Computed values

## TlZnBO3 (space group P-1)
DFT (r2SCAN) results
volume per atom: 16.0 Å3/atom

## HfPO3N (space group P4_1)
hybrid DFT (HSE06) results
computed minimum direct band gap: 5.03 eV
computed band gap in the presence of spin-orbit coupling: 4.94 eV

## Mg12Be12Al3Si22P47 (space group P1)
LAK results
ΔHf: -0.42 eV per atom

## PrAu2Al2 (space group P4/nmm), (112) surface
DFT (r2SCAN) results
r²SCAN adsorption energy E_ads of molecularly adsorbed NH3: -1.02 eV

## Ir6BeGa4Al (space group P4mm), (100) surface
DFT (LDA) results
surface energy: 1.93 J m⁻²

## PbLa2O4 (space group R-3m), (01-18) surface
DFT (r2SCAN) results
surface energy: 0.45 J m⁻²

## CaB2C2 (space group Pbam)
hybrid DFT (HSE06) results
ΔHf: -0.27 eV per atom

## WAl4 (space group Cm), (021) surface
the study of adsorption in HSE06+D4 (starting from r2SCAN's structures) results
energy of adsorption of oxygen from D4-corrected HSE06: -2.21 eV

## Hf3GeSi5 (space group Cmcm)
DFT (r2SCAN) results
resistivity–MFP product: 25.8 10⁻¹⁶ Ω m²
minimum ρλ over the transport axes: 19.2 10⁻¹⁶ Ω m²
ρλ along the worst axis: 42.6 10⁻¹⁶ Ω m²
spin polarization P of the electric current (P < 0 for minority spin): 0.00 %

## BaGeSi3O9 (space group P-6c2), N_O center
DFT (r2SCAN) results
acceptor emission bandwidth at RT: 0.84 eV

## Pd2AuSe6 (space group R-3)
r2SCAN+rVV10 results
total magnetic moment per atom: 0.00 μB per atom

## Cs5BiWO3 (space group Cmc21)
r2SCAN+rVV10 results
ΔHf: -1.32 eV per atom